DFT results

Formula & Symmetry & Theory & Cell volume per atom [Å3/atom] \\
\hline
LaMg$_{2}$SnN & P4/mmm, tetragonal & DFT-r2SCAN & 20.7 \\